Calculated properties

the aqueous cleavage of the Si-H bond of SiH(CH3)2-H (a cluster model of hydrogen-rich SiC or SiCO) by F⁻ (3 further explicit waters, etchant at 1 mol/L, associative path) was studied in PBE0-D3(BJ)/SMD//B3LYP-D4 (remark: this method missed its lab check), where its ΔG(separated reactants → reactant complex) at 25 °C equals 31.5 kJ mol⁻¹, its G(TS1) − G(separated reactants) for Si–F formation at 25 °C equals 90.6 kJ mol⁻¹, its G(INT2) − G(separated reactants) at 25 °C (bond broken, new group on the center) equals 95.0 kJ mol⁻¹, its free energy of the H-transfer transition state TS3 relative to the isolated reactants at 25 °C equals 98.8 kJ mol⁻¹ and its ΔG(separated reactants → product complex) at 25 °C equals 4.5 kJ mol⁻¹.
cleavage of Si(SiH3)2(OH)-H at the Si-H bond by F⁻ in the presence of NH4⁺ in aqueous solution, as a model of silicon (3 further explicit waters, etchant at 1 mol/L, its parts already together, associative path) was studied in DLPNO-CCSD(T)/CBS//B3LYP-D4 plus ωB97M-V/SMD solvation (remark: this method missed its lab check), where its ΔG(separated reactants → reactant complex) at 25 °C equals 21.8 kJ mol⁻¹, its G(TS1) − G(separated reactants) for Si–F formation at 25 °C equals 44.9 kJ mol⁻¹, its ΔG(INT) vs. separated reactants (adduct, 25 °C) equals 40.5 kJ mol⁻¹, its ΔG(separated reactants → TS2) for Si–H bond cleavage with transfer of H at 25 °C equals 79.0 kJ mol⁻¹ and its ΔG(separated reactants → product complex) at 25 °C equals -49.8 kJ mol⁻¹.
Within r2SCAN-D4/SMD//B3LYP-D4, the cleavage of the Si–O bond by aqueous H2F3⁻ in the Si(OSiH3)(OH)F-OSiH3 cluster model of SiO2 (3 further explicit waters, etchant at 1 mol/L, associative path) (remark: this method missed its lab check) is found to have a ΔG(separated reactants → reactant complex) at 25 °C of 9.0 kJ mol⁻¹, a G(TS1) − G(separated reactants) for Si–F formation at 25 °C of 26.9 kJ mol⁻¹, a Gibbs free energy of the first intermediate (adduct) relative to the separated reactants at 25 °C of 6.9 kJ mol⁻¹, a G_rel of intermediate 2 (adduct, 25 °C, reference: reactants at infinite separation) of 27.8 kJ mol⁻¹, a ΔG(separated reactants → Si-O cleavage TS3) at 25 °C of 30.9 kJ mol⁻¹ and a ΔG(separated reactants → product complex) at 25 °C of -8.1 kJ mol⁻¹.
Within LC-ωPBE-D3(BJ)/SMD//B3LYP-D4, the aqueous cleavage of the Si-H bond of Si-H on the dimer of a nine-atom cage cut from Si(100) and capped with H (a cluster model of silicon) by acid hydrolysis with H3O⁺ (3 further explicit waters, etchant at 1 mol/L, direct path with no adduct) (remark: this method missed its lab check; probably too high, as the hydronium must stay beside the bond) is found to have a ΔG(separated reactants → reactant complex) at 25 °C of 31.4 kJ mol⁻¹, an activation free energy ΔG‡ for Si–H scission with Si–O bond formation and H transfer at 25 °C (referenced to infinitely separated reactants) of 178.4 kJ mol⁻¹ and a ΔG(separated reactants → product complex) at 25 °C of -0.7 kJ mol⁻¹.